Within G0W0@ωB97X-D3(BJ)//ωB97X-D3(BJ), gaseous AlH(OH2) (name: aquahydridoaluminium) (remark: a structure keeps a stray imaginary mode) is found to have a BE of occupied level 1 (levels counted from the highest, degeneracies grouped) of 7.1 eV.